Computed values

## ramsdellite-type O2Ti, uniaxial strain ∥ [001]: -2.4%
DFT (r2SCAN) results
remark: doubtful: the cell may not be fully relaxed
strain energy Es: 1.708 meV/atom
uniaxial stress (tension positive): -1.494 GPa

## Cd3S3TeZn [P3m1, no. 156], uniaxial strain ∥ [11-20]: -2%
N12 results
strain energy Es: 1.640 meV/atom
uniaxial stress (tension positive): -0.965 GPa

## beta-As2Te3 [R-3m, no. 166], uniaxial strain ∥ [0001]: +1.6%
rev-vdW-DF2 results
strain energy Es: 0.633 meV/atom
uniaxial stress (tension positive): 0.464 GPa

## Pb2HgO2Cl2 [C2/m], +2.4% biaxial strain in the (010) plane, other dimensions held
DFT-LDA results
strain energy Es: 6.822 meV/atom
mean in-plane stress (negative in compression): 2.006 GPa

## GaLiS4Zn2 [I-42m, no. 121], -1.6% biaxial strain parallel to (100)
DFT (PBEsol) results
strain energy Es: 2.856 meV/atom
mean in-plane stress (negative in compression): -1.314 GPa

## CrMn2O6Zn [R3, no. 146], (0001) plane strained biaxially by +1.5%, remaining dimensions unchanged
CHGNet 0.3.0 (machine-learned potential) results
strain energy Es: 4.186 meV/atom
mean in-plane stress (negative in compression): 4.471 GPa

## CaO3Se [P21/c, no. 14], +0.75% biaxial strain parallel to (010)
DFT (PBEsol) results
strain energy Es: 0.360 meV/atom
mean in-plane stress (negative in compression): 0.853 GPa

## IrMgSn2 [Cmcm, no. 63], uniaxial ε_[001] = +3%, ε⊥ = 0
PET-OMat-S (machine-learned potential) results
strain energy Es: 7.987 meV/atom
uniaxial stress (tension positive): 3.895 GPa

## SiC [P3m1], +1% biaxial strain in the (11-20) plane
MEAM (force field) results
strain energy Es: 3.069 meV/atom
mean in-plane stress (negative in compression): 4.712 GPa

## ilmenite CdSnO3 [R-3], +2.4% uniaxial strain along [1-100]
DFT (PBEsol) results
strain energy Es: 3.771 meV/atom
uniaxial stress (tension positive): 3.888 GPa

## HfCu4Zn [F-43m], -1% uniaxial strain along [110]
PET-OMat-S (machine-learned potential) results
strain energy Es: 0.708 meV/atom
uniaxial stress (tension positive): -1.652 GPa

## Fe3Mn2Pd3 [Pmmm, no. 47], -1.6% biaxial strain parallel to (001)
PET-OMat-S (machine-learned potential) results
remark: not the ground state
strain energy Es: 5.479 meV/atom
mean in-plane stress (negative in compression): -4.076 GPa

## beta-Mn-type Al2CMo3, +1.5% biaxial strain parallel to (110)
PET-MAD-S 1.6 (machine-learned potential) results
strain energy Es: 7.879 meV/atom
mean in-plane stress (negative in compression): 6.111 GPa

## GaRh [P213, no. 198], -2% biaxial strain parallel to (001)
PET-MAD-S 1.6 (machine-learned potential) results
strain energy Es: 8.625 meV/atom
mean in-plane stress (negative in compression): -5.061 GPa

## Co5Ge2Ni2Si2 [P3m1, no. 156], uniaxial ε_[11-20] = +2%, ε⊥ = 0
MACE-MPA-0 (machine-learned potential) results
strain energy Es: 4.225 meV/atom
uniaxial stress (tension positive): 5.570 GPa

## CaGaPbPt2 [P4/nmm, no. 129], -1.6% biaxial strain parallel to (001)
PET-MAD-S 1.6 (machine-learned potential) results
strain energy Es: 1.654 meV/atom
mean in-plane stress (negative in compression): -0.888 GPa

## As2Nb3P2Ta [Cm, no. 8], +1.5% biaxial strain parallel to (001)
DFT (r2SCAN) results
strain energy Es: 6.598 meV/atom
mean in-plane stress (negative in compression): 4.440 GPa

## YSc2Al2N5 [R3m], -3% biaxial strain in the (0001) plane, other dimensions held
SevenNet-0 (machine-learned potential) results
strain energy Es: 34.45 meV/atom
mean in-plane stress (negative in compression): -17.73 GPa

## GaPtV [Cmcm, no. 63], uniaxial strain ∥ [010]: -4.5%
MACE-MPA-0 (machine-learned potential) results
strain energy Es: 18.02 meV/atom
uniaxial stress (tension positive): -9.841 GPa

## AuInPd4 [C2/m, no. 12], -0.8% biaxial strain parallel to (001)
PET-OMAD-S (machine-learned potential) results
strain energy Es: 1.286 meV/atom
mean in-plane stress (negative in compression): -1.666 GPa

## B3W2 [Imm2, no. 44], -0.5% biaxial strain parallel to (100)
SevenNet-0 (machine-learned potential) results
strain energy Es: 0.491 meV/atom
mean in-plane stress (negative in compression): -1.598 GPa

## Be3Ge4MgP8 [C2, no. 5], -2.25% biaxial strain parallel to (001)
DFT (r2SCAN) results
remark: doubtful: two programs disagree under PBEsol
strain energy Es: 11.70 meV/atom

## AuCa2IO2 [R-3m, no. 166], +1.5% biaxial strain parallel to (10-10)
DFT-LDA results
strain energy Es: 2.929 meV/atom
mean in-plane stress (negative in compression): 1.582 GPa

## ZnCdHg3S2Te3 [Pm], +0.5% biaxial strain in the (001) plane
SOGGA results
strain energy Es: 0.314 meV/atom
mean in-plane stress (negative in compression): 0.412 GPa